amorphous InGaZnO4 (cooled at 3 K/ps), O atom (bonded to 4 In; 3.59 Å from the defect) at an O vacancy holding two H (charge +2; as one H on metal and a hydroxyl; the missing O was bonded to 1 In, 1 Ga and 2 Zn; nearest metals Ga at 1.9 Å, Zn at 2.1 Å, Zn at 2.5 Å, In at 2.6 Å and Ga at 3.5 Å) / DFT (r2SCAN) (remark: not checked against measurements; a learned potential made the glass; includes a lasting rearrangement of the glass; without the cell's charged background, about 0.2 eV higher per unit of positive charge; with the core hole its sign may differ) / O 1s BE shift (initial state only) vs. mean O BE of the defect-free film: 0.75 eV / initial-state oxygen 1s core-electron binding energy minus that of the same atom without the defect: -0.03 eV